Computed values

Calculations on the reaction O-H* + AsH3 → O-AsH2* + H2 on methylated amorphous SiO2 with 2.8 Si-CH3/nm² and 1.4 OH/nm² (model of SiOCH) (surface cell area 1.45 nm²) with r2SCAN+rVV10 (remark: one patch of a glass that a learned potential made; the slab may have a lower form) yield a length of the new As-O bond in the product of 1.80 Å.
With transition-state theory on rev-vdW-DF2//r2SCAN+rVV10, we obtain for the reaction MoCl5 → MoCl4* + Cl* on bare amorphous HfO2 (1.19 nm² cell, gas at 10 Pa) (remark: this method missed its lab check on sticking probabilities; an upper limit; no saddle was found; one patch of a glass that a learned potential made) a log10 of the reaction probability per collision (250 °C) of 0.0.
With r2SCAN-D4/SMD//B3LYP-D4, we obtain for the oxidation of the Si-H bond in the SiGe cluster model SiH(GeH3)2-H by aqueous peracetic acid (one-step oxidation, [etchant] = 1 M, 3 extra explicit H2O) (remark: this method missed its lab check; the change with temperature is unreliable; B3LYP-D4 and ωB97M-V disagree, so the saddle may be misplaced) a log10 of the Eyring rate per bond in s⁻¹ (80 °C, 1 mol/L of etchant) of 0.0.
With LAK on r2SCAN geometries, we obtain for an In atom (neighbours O at 2.15, 2.16, 2.17 and 2.23 Å; nearest metal Zn at 2.95 Å; 1.94 Å from the defect) with the most spin in its sphere at an O vacancy (charge +1; the missing O was bonded to 4 In; nearest metals In at 1.9 Å, In at 2.1 Å, In at 2.4 Å, In at 2.9 Å and In at 3.7 Å) in amorphous oxide of In and Zn in the atomic ratio 5:1 (remark: a learned potential made the glass; it may ionize in a larger cell; this form is never the stable one in HSE06) a net s spin on the atom (in its PAW sphere) of 0.107 electrons, a net p spin on the atom (in its PAW sphere) of 0.069 electrons and a net d spin on the atom (in its PAW sphere) of 0.003 electrons.
Calculations on the etch step (*N)2(*NH)SiF + HF(g) + HF(g) → (*N)2SiF2···*NH2 + HF(g) (HF adding across the Si-N back bond (to *NH), with a second HF as the proton's relay) on (0001)-oriented β-Si3N4 covered by OH and NH species at respective areal densities of 6.0 and 6.0 per nm² (cell area 1.50 nm²) with HSE06-D3(BJ)//r2SCAN+rVV10 with a ωB97M-V cluster correction (remark: not checked against measurements; the surface is metastable, as it has a lower form) yield a co-adsorption energy of both molecules before reaction (negative if bound) of -1.00 eV, a reaction energy (from the separated reactants to the separated products) of 0.31 eV, a reaction energy (from the separated reactants to the adsorbed products, before desorption) of -0.28 eV and a desorption energy of the gaseous product of 0.59 eV.
With RPBE-D3//r2SCAN+rVV10, we obtain for HF/Ge(110):H, with each top-layer Ge bonded to a single H (adsorbed without dissociation, 0.74/nm²) (remark: not checked against measurements) an adsorption energy (negative if bound) of -0.14 eV.
Calculations on one He atom in amorphous SiO2 network averaging 1/6 OH group per Si atom (model stoichiometry Si36O75H6) (at one cell's limiting aperture, a ring window of 9 Si and 9 O atoms, centered 2.05 Å from the closest atom of the undeformed glass, nearest contact He–O 2.33 Å) with r2SCAN on r2SCAN+rVV10 geometries (remark: not checked against measurements; the glass is a bond-switching model) yield a barrier to permeation (highest point of the easiest path through the glass, relative to the free gas) of 0.32 eV and a barrier to diffusion (highest point of the easiest path through the glass, relative to the lowest site) of 0.32 eV.
With rev-vdW-DF2, we obtain for MoBr2 adsorbed on Si-terminated Mo5Si3(110) a shortest bond from adsorbate Mo to surface Si of 2.37 Å, a shortest bond from adsorbate Mo to surface Mo of 2.81 Å, a shortest bond from adsorbate Br to surface Mo of 2.65 Å and a longest Mo-Br bond length within the adsorbate of 2.70 Å.
Calculations on a C atom (in CH3; bonded to 3 H, and to Al of the surface) of reacted SiHMe3 (split into C2H7Si (on Al and O) and CH3 (on Al)) on Al2O3(0001) (α phase, clean surface) (θ = 0.73 nm⁻²) with r2SCAN ΔSCF on r2SCAN+rVV10 geometries (remark: not checked against measurements; other products may be lower) yield a core-level C 1s binding-energy shift (relative to C bonded to 3 H and Si in gaseous SiHMe3) of -1.81 eV, an initial-state part of the C 1s shift (relative to C bonded to 3 H and Si in gaseous SiHMe3) of -0.78 eV and a final-state (screening) part of the C 1s shift (relative to C bonded to 3 H and Si in gaseous SiHMe3) of -1.03 eV.
Calculations on a C interstitial defect in hexagonal tantalum nitride (P-6m2, no. 187) (another low-energy site, C takes the site of one N and kicks it out, C with 6 Ta neighbors and 0.03 Å from the nearest ideal N site, host N off-lattice) with r2SCAN meta-GGA (remark: rough, from a coarse k-mesh) yield a relaxation volume of 13.4 Å³.
Calculations on the gas-phase dissociative electron attachment e⁻ + CrMe2 → CrMe⁻ + CH3 with PBE0-D3(BJ)//ωB97X-D3(BJ) (remark: not checked against measurements) yield a thermochemical threshold energy at 0 K of 1.57 eV.
With ωB97M-V/SMD//B3LYP-D4, we obtain for the aqueous cleavage of the Si-C bond of Si(OH)3-CH=CH2 (a cluster model of a low-k film, as made or after a plasma) by water (microsolvated by 3 additional waters, in pure water, direct adduct-free channel) (remark: this method missed its lab check; a lower path may exist) a Gibbs energy barrier at 25 °C (largest rise from the reactants or any minimum reached first) of 166.1 kJ/mol and a log10 of the Eyring rate per bond in s⁻¹ (25 °C, in pure water) of -16.3.
With r2SCAN+rVV10, we obtain for the etch reaction InF3(s) + 3 H(Me2amd)(g) → In(Me2amd)3(g) + 3 HF(g) (Me2amd = N,N'-dimethylacetamidinate) of bulk solid phase of InF3 (R-3c) an overall reaction energy per atom removed of 3.06 eV.
With r2SCAN on HSE06 geometries, we obtain for a W interstitial defect in 4H-silicon carbide (4H polytype, charge +1, spin 1/2, about C3v symmetry, nucleus: Si with 4 C at 1.83 to 1.88 Å, 3.99 Å from the atom with the most spin, mean of 3 alike) (remark: the isotropic part lacks core polarization) an isotropic ²⁹Si hyperfine coupling a of 3.11 MHz and an axial ²⁹Si hyperfine coupling b (A∥ = a + 2b) of -0.49 MHz.
With PBEsol + Boltzmann transport with a constant relaxation time, we obtain for Sr3Sn5 (Cmcm) (r2SCAN structure, axes b < a < c) (remark: the same calculation in r2SCAN missed its lab check on Hall coefficients for a constant mean free path) an ordinary weak-field Hall coefficient at 295 K (negative if electron-like) (field along a) of 2.66 ×10⁻¹⁰ m³/C, an ordinary weak-field Hall coefficient at 295 K (negative if electron-like) (field along b) of 0.654 ×10⁻¹⁰ m³/C, an ordinary weak-field Hall coefficient at 295 K (negative if electron-like) (field along c) of -1.53 ×10⁻¹⁰ m³/C and an ordinary weak-field Hall coefficient at 295 K (negative if electron-like) (averaged over directions) of 0.595 ×10⁻¹⁰ m³/C.
Calculations on Sc on Ga's site in ZnInGaO4 (R3m) (ordered model, neutral, 1e20 defects/cm³) with PBEsol (partly with r2SCAN force constants) + T-matrix and Boltzmann transport (remark: the same calculation in r2SCAN missed its lab check; the real, disordered material conducts heat much less well) yield a mean phonon-defect scattering rate (0.5 THz) of 0.0020 ns⁻¹, a mean phonon-defect scattering rate (1 THz) of 0.031 ns⁻¹, a mean phonon-defect scattering rate (1.5 THz) of 0.16 ns⁻¹, a mean phonon-defect scattering rate (2 THz) of 0.60 ns⁻¹, a mean phonon-defect scattering rate (3 THz) of 6.5 ns⁻¹ and a mean phonon-defect scattering rate (4 THz) of 8.4 ns⁻¹.